{"compound": "Ag at the bcc Mo Σ17 (530)[001] symmetric tilt grain boundary", "system": "site of lowest segregation energy, one solute atom per 0.87 nm²", "method": "r²SCAN", "shortest Ag-Mo distance from the solute [Å]": 2.74, "Bader charge of the Ag solute [e]": -0.54, "Voronoi volume of the Ag solute [Å³]": 17.8}